First-principles data

compound & method & remark & upper limit of log10 k∞ (k∞ in s⁻¹) at 200 °C & upper limit of log10 k∞ (k∞ in s⁻¹) at 300 °C & upper limit of log10 k∞ (k∞ in s⁻¹) at 400 °C \\
\hline
gas-phase reaction Sr(OEt)2 → Sr(OEt) + OEt & a collision-limit estimate on ωB97M-V//PBE0-D3(BJ) & not checked against measurements & -23.9 & -16.5 & -11.3 \\
gas-phase reaction CrI → Cr + I & a collision-limit estimate on ωB97M(2)//PBE0-D3(BJ) & not checked against measurements & -15.0 & -9.9 & -6.4 \\
gas-phase reaction GaMe2(NHtBu) → GaMe2 + NHtBu & a collision-limit estimate on CCSD(T)//PBE0-D3(BJ) & not checked against measurements & -21.1 & -13.9 & -8.9 \\
gas-phase reaction BBr3(SMe2) → BBr3 + Me2S & a collision-limit estimate on ωB97M-V//PBE0-D3(BJ) & not checked against measurements & 9.6 & 11.1 & 12.2 \\